Computed values

We ran DFT-PBEsol on CePdIn4 in Cmcm and found that its net magnetic moment is 0.14 μB per atom.
We ran r²SCAN+rVV10 on a Co2AgCu(11-20) slab in R3m (6.5 Å film) and found that its net magnetic moment is 0.96 μB per atom.